According to rev-vdW-DF2 on r2SCAN+rVV10 geometries, the reaction Sn-O + NH3 → Sn-NH2 + H-O of one molecule with one Sn-O bond in SnO<sub>2</sub> with an amorphous structure (lowest found in a search over such bonds) (remark: the same calculation in r2SCAN+rVV10 missed its lab check on reaction energies; a learned potential made the glass; the search is unsure in glasses with a metal) has a net reaction energy E<sub>rxn</sub> (reference: molecule in vacuum and empty glass matrix, negative values favorable) of -0.62 eV.
At the rev-vdW-DF2 level, interstitial N beneath the Si-terminated C49-TiSi<sub>2</sub>(021) surface (axes a < c < b, the most weakly bound atom of an adsorbed layer of 9.8 N atoms/nm² (8 per cell), with the others left on the surface, most stable site up to 2.37 Å deep) (remark: the real surface would probably be partly covered by its own adatoms; the layer reconstructs the surface, and other reconstructions may be lower; a whole plane shifted sideways, so it may depend on the slab's size) shows a signed vertical distance of N above the clean slab's top atoms of -0.55 Å, a distance from the nitrogen atom to its nearest silicon neighbor of 1.83 Å, a distance from the nitrogen atom to its nearest titanium neighbor of 1.98 Å, a nearest-neighbor N–N distance between this atom and the rest of the layer of 2.58 Å and a partial charge on N from Bader analysis of -1.92 e.
At the r2SCAN+rVV10 level, antipolar orthorhombic (Pbca) HfO2 with S on 3.12% of the anion sites (stress-free, Hf32O62S2 cell) (remark: not checked against measurements) shows a relative energy (polar Pca2_1 phase = 0) of -25.7 meV per formula unit.
At the harmonic transition-state theory on optB88-vdW//rev-vdW-DF2 level, the reaction IrCp(CO)2* → IrCp(CO)* + CO* on Ir(111) precovered with 5.6 CO per nm² (1.61 nm² cell) (remark: the same calculation in rev-vdW-DF2 missed its lab check on clean surfaces' barriers; an adsorbate's ring lies on the surface, and has nearly left its metal; may be too fast, as any rise to the separated fragments isn't counted) shows a log10(k<sub>1</sub>/s⁻¹), forward step, T = 200 °C of 10.5, a log10(k<sub>1</sub>/s⁻¹), forward step, T = 300 °C of 10.8 and a log10(k<sub>1</sub>/s⁻¹), forward step, T = 400 °C of 11.1.
According to r2SCAN+rVV10, Mg-substituted polar orthorhombic Hf<sub>0.75</sub>Zr<sub>0.25</sub>O<sub>2</sub> with Mg on 3.12% of cation sites and 1.56% of the O sites vacant to compensate it (stress-free, one quasi-random Hf23Zr8MgO63 cell, single domain, axis 1 the long one and 3 along the polarization as counted from fluorite) (remark: not checked against measurements) has a piezoelectric constant e<sub>33</sub> of -1.29 C/m², a piezoelectric constant e<sub>31</sub> of -1.40 C/m², a piezoelectric constant e<sub>32</sub> of -1.49 C/m², a piezoelectric constant e<sub>15</sub> of -0.22 C/m² and a piezoelectric constant e<sub>24</sub> of 0.64 C/m².
At the PBEsol on r2SCAN geometries level, the recoil ejection of SiH from the surface of initially bare Si(100), with buckled dimers (p(2×2)), then modified (added H: 6.8 per nm²) (kick along the outward normal to the group SiH as a whole, which has 3 Si-Si bonds to the surface and whose Si lies 1.40 Å below the highest atom, 1.18 nm² cell at 0 K) (remark: the same calculation in r2SCAN missed its lab check on differences between elements' cohesive energies) shows a frozen-fragment dissociation energy for loss of neutral SiH of 7.16 eV.
According to r²SCAN, an ordered alloy with S substituting for 1 of 16 Ru atoms in Ru (ruthenium metal) in P6<sub>3</sub>/mmc, no. 194 (neutral Ru15S cell of symmetry Pm, in tension along [0001], other stresses relaxed) (remark: the cell distorts with no load, and only one orientation of that was followed) has a volume change at 1% tensile strain of 0.5 %, a volume change at 2.5% tensile strain of 1.3 %, a volume change at 5% tensile strain of 2.7 %, a volume change at 7.5% tensile strain of 4.3 %, a volume change at 8.8% tensile strain of 4.9 % and a volume change at 9.4% tensile strain of 5.1 %.
According to binary-encounter-Bethe (BEB) theory on G0W0 levels//ωB97X-D3(BJ), gaseous CHBr3 (name: tribromomethane) (remark: this method missed its lab check) has a peak total electron-impact ionisation cross-section of 15.0 Å².